compound, space group, system, method, remark, result
TiVMn2S8, P-1, P-1 order with 33% unlike pairs, rVV10, doubtful, volume 18.3 Å³/atom
ordered Cd0.2Hg0.8S, I-4, -, PET-OMAD-S (machine-learned potential), -, lowest optical phonon at the zone centre (negative if imaginary) 24.88 cm⁻¹
ScNbCoSi2, C2/m, -, N12, -, density of states within about 0.2 eV of the Fermi level 0.727 states/eV per atom
CdHg3PbSe5, Imm2, -, PBE0, -, calculated band gap 1.12 eV
La4Y3AlO12, P-1, (100) plane strained biaxially by +2.4%, G0W0+BSE, doubtful, binding energy of the lowest direct exciton 0.676 eV; energy of the lowest bright exciton 6.079 eV; refractive index at 589 nm with excitons 2.040
MoRuCoAl9, R3, -, PBEsol, -, formation energy -0.28 eV/atom
NaCdF3, R3c, -, HSE06, -, volume 14.7 Å³/atom
MnPd3Ni4, Immm, with the lattice vectors of MnPd3Cu4, r²SCAN, -, density of states within about 0.2 eV of the Fermi level 0.868 states/eV per atom; spin polarisation near the Fermi level -75.42 %; largest spin moment on one atom 4.082 μB
Pt2ZnPb2, P-3m1, -, PET-OMat-S (machine-learned potential), -, volume 22.9 Å³/atom
monoclinic Ba2BiTaO6, -, uniaxial [001] strain of +0.75%, PBEsol, -, "median energy of the optical transitions 6.283 eV; energy relative to the unstrained cell 0.409 meV/atom; uniaxial stress, positive in tension 1.246 GPa"
K6AsBi, P-6m2, -0.5% biaxial strain in the (10-10) plane, PBEsol, doubtful: the gap is so narrow that the bands may be crossed or inverted, calculated band gap 0.07 eV
VS, I41md, -, r²SCAN, -, density of states within about 0.2 eV of the Fermi level 0.809 states/eV per atom; mean Fermi velocity 2.806 10⁵ m/s; shear modulus (Hill average) 118.4 GPa; Young's modulus (Hill average) 290.5 GPa; elastic constant C11 364.0 GPa; elastic constant C12 94.85 GPa